Calculated properties

compound  symmetry  system  theory  remark  200 K lattice thermal conductivity [W m⁻¹ K⁻¹]  400 K lattice thermal conductivity [W m⁻¹ K⁻¹]  600 K lattice thermal conductivity [W m⁻¹ K⁻¹]
ZnInGaO4  R3m, no. 160  substitutional vanadium on the In site, ordered cell, defect charge +1, 1 unpaired e⁻, free-carrier scattering omitted, n_d = 1e20 cm⁻³, isotropic average  r2SCAN + T-matrix and Boltzmann transport  this method missed its lab check on dopants that give free carriers; the defect's scattering is probably a little low; leaves out scattering by the defect's spin or reorientation; the change in the bonds probably reaches beyond the atoms calculated; the real, disordered material conducts heat much less well  32.5  14.7  9.53